When CaGa2Se4 (space group P-42m, #111) is calculated with PBEsol, the average electron effective mass is 0.19 m0.

When Pb4O2F2IBr (space group Cmm2) is calculated with HSEsol, the average electron effective mass is 0.31 m0.